DFT results

r²SCAN gives an In atom (neighbours O at 2.06, 2.09, 2.11 and 2.12 Å; nearest metal Ga at 3.12 Å; 2.24 Å from the defect) at an O vacancy (charge +1; the missing O was bonded to 3 In; nearest metals In at 2.0 Å, In at 2.2 Å, In at 2.3 Å, Ga at 3.3 Å and Ga at 3.7 Å) in a-InGaZnO4 at a low density of 4.75 g/cm³ (remark: a learned potential made the glass; this form is never the stable one in HSE06) a net s spin on the atom (in its PAW sphere) of 0.015 electrons, a net p spin on the atom (in its PAW sphere) of 0.011 electrons and a net d spin on the atom (in its PAW sphere) of 0.005 electrons.